1. Si in Fd-3m, Pb on Si's site at the perfect screw dislocation, Burgers vector 1/2⟨110⟩, line along ⟨110⟩, core structure: glide set, reconstructed with a double period, one defect per 15.4 Å of line: r2SCAN meta-GGA d_min(Pb–X) in bulk, X = any neighboring atom, charge state 0 2.58 angstrom, Lowdin charge of Pb, bulk defect in charge state 0 0.08 e, relaxation volume Ω_rel in the bulk for charge state 0 14.3 Å^3